With PET-OMAD-S (machine-learned potential), we obtain for trigonal VNb2Hf2N5 (P3m1) an enthalpy of formation of -1.40 eV atom⁻¹.